* olivine Mg2SiO4, silicon-on-magnesium antisite defect (Si_Mg), 4c site at fractional coordinates (0.22, 0.25, 0.49), growth optimized for forming this defect: r²SCAN with HSE06 band edges (remark: further charges may be stable) defect formation energy at mid-gap 1.30 eV
* BaTe [#194], iodine at the tellurium position (I_Te), in the growth limit that most favours this defect: r²SCAN+rVV10 with HSE06 band edges defect formation energy at mid-gap -0.78 eV
* ordered In0.25Ga0.75N [#8], magnesium at the indium position (Mg_In), host decomposition products as atomic reservoirs: r²SCAN with HSE06 band edges defect formation energy at mid-gap 0.60 eV
* Cu2GeS3 [#44], manganese at the copper position (Mn_Cu), in the growth limit that most favours this defect: r²SCAN with HSE06 band edges (remark: further charges may be stable) defect formation energy at mid-gap 0.45 eV
* Y4Ga2O9 [#14], gallium interstitial (Ga_i), in the growth limit that most favours this defect: r²SCAN with HSE06 band edges (remark: further charges may be stable) defect formation energy at mid-gap 0.35 eV
* Sr2Sb2O2Se3 [#12], tin at the antimony position (Sn_Sb), in the growth limit that most favours this defect: r²SCAN with HSE06 band edges (remark: By its imaginary polar vibration the perfect crystal would distort at 0 K, and these numbers are for the undistorted form) defect formation energy at mid-gap 0.04 eV
* corundum-type Ga2O3, aluminum at the gallium position (Al_Ga), in the growth limit that most favours this defect: r²SCAN with HSE06 band edges defect formation energy at mid-gap 0.11 eV
* tetragonal YOF, oxygen-on-fluorine antisite defect (O_F), in the growth limit that most favours this defect: r²SCAN with HSE06 band edges defect formation energy at mid-gap -0.85 eV
* monoclinic double perovskite Sr2InNbO6, indium-on-strontium antisite defect (In_Sr), in the growth limit that most favours this defect: r²SCAN with HSE06 band edges defect formation energy at mid-gap 0.64 eV
* CsTa3O6(SeO3)2 [#164], molybdenum at the tantalum position (Mo_Ta), defect at 2d (1/3, 2/3, 0.3), optimal synthesis conditions for its formation: r²SCAN with HSE06 band edges (remark: further charges may be stable) defect formation energy at mid-gap -0.46 eV
* baghdadite (Ca3ZrSi2O9), cobalt at the zirconium position (Co_Zr), in the growth limit that most favours this defect: r²SCAN with HSE06 band edges defect formation energy at mid-gap 0.83 eV
* AgGeSbO5 [C2/c], Al on Ge's site, in the growth that favours it most: r²SCAN with HSE06 band edges (remark: further charges may be stable) defect formation energy at mid-gap 1.27 eV
* C10H14Cl2N4O7P2 [#15], fluorine at the oxygen position (F_O), Wyckoff site 8f, x = 0.16, y = 0.3, z = 0.78, chemical potentials fixed by the decomposition phases: r²SCAN+rVV10 with HSE06 band edges (remark: further charges may be stable) defect formation energy at mid-gap 1.09 eV
* TiGeO4 [#65], niobium at the titanium position (Nb_Ti), in the growth limit that most favours this defect: r²SCAN with HSE06 band edges (remark: further charges may be stable) defect formation energy at mid-gap -1.01 eV
* Li2HfF6 [#162], scandium at the hafnium position (Sc_Hf), in the growth limit that most favours this defect: r²SCAN with HSE06 band edges (remark: further charges may be stable) defect formation energy at mid-gap -1.06 eV
* YAB (YAl3(BO3)4), silicon at the aluminum position (Si_Al), in the growth limit that most favours this defect: r²SCAN with HSE06 band edges defect formation energy at mid-gap 0.55 eV